HSEsol predicts that an ultrathin sheet of Cl6 Cu2 Sn1 [R-3, #148] (1 ML) has an ionization potential of 7.03 eV.

HSE06 predicts that an Al2 Fe1 Li1 O6(010) slab [C2/m, #12] (d_slab = 4.2 Å) (remark: not the ground state) has an ionization potential of 7.16 eV.